First-principles data

## Mg₁₃Sr₃Li₄P₄ (space group P4/nmm)
DFT-r2SCAN results
E_f: -0.5 eV/atom

## Pt₄RuNbSi (space group P4/mmm)
DFT-r2SCAN results
magnetic moment per atom: 0.1 Bohr magnetons per atom

## KSrAs (space group P-6m2)
DFT-HSE06 results
calculated band gap: 0.2 eV

## PdLiH₃ (space group Pm3̄m)
DFT-PBEsol results
magnetic moment per atom: 0.0 Bohr magnetons per atom

## In₄CdRb₂As (space group Pmmn)
DFT-PBEsol results
mean atomic volume: 30 A^3/atom

## CdPdMg (space group P4/nmm)
DFT-PBEsol results
mass density: 7.09 g/cm^3
total DOS at the Fermi energy: 0.43 per eV per atom

## Cu₂Ru₃Ti₄ (space group I4/mmm)
DFT-PBE results
E_f: -0.5 eV/atom

## LiAgBr2 (space group P-4m2)
DFT-r2SCAN results
electronic contribution to the dielectric constant from r2SCAN: 3.29

## anti-Th3P4-type La₄Sb₃
DFT-PBEsol results
mass density: 6.99 g/cm^3
total DOS at the Fermi energy: 1.12 per eV per atom

## LuCl₃ (space group P6₃/mmc)
rev-vdW-DF2 results
mean atomic volume: 31 A^3/atom

## Hg₂O (space group P2₁/m)
rev-vdW-DF2 results
E_f: -0.2 eV/atom

## Ni2FeGa (space group Fm-3m)
DFT-r2SCAN results
highest magnetic moment on any atom: 3.09 μ_B
saturation magnetization: 0.94 T
abs(P(EF)): 61 %
ferromagnetic stabilization energy relative to the lowest competing magnetic order: 49 meV per magnetic atom
measured: Ni2FeGa (orthorhombic martensite): saturation moment per atom 0.792 μB (5 K)

## Hg₄Li₃ (space group I4̄3d)
r2SCAN+rVV10 results
mass density: 10.00 g/cm^3
E_compound − E_competing phases: 78 meV atom⁻¹
atomization energy per atom: 1.38 eV/atom
total DOS at the Fermi energy: 0.29 per eV per atom

## ZrCu₂Cl₆ (space group P3̄)
the Bethe-Salpeter equation (on r2SCAN's bands) results
lowest singlet exciton binding energy from the Bethe–Salpeter equation: 0.815 eV
splitting between the lowest singlet and the lowest bright exciton: 0.000 meV
total oscillator strength of the first bright excitonic transition: 0.88 per nm³
E(S1) − E(T1): 39.2 meV

## NaCsB₂Se₆ (space group P1)
DD-r2SCANH with spin-orbit coupling results
lowest direct band-to-band transition energy minus band gap in DD-r2SCANH: 0.00 eV

## AlF₃ (space group P6/mmm)
r2SCAN+rVV10 results
remark: without LO-TO splitting
top zone-centre optical mode: 672 1/cm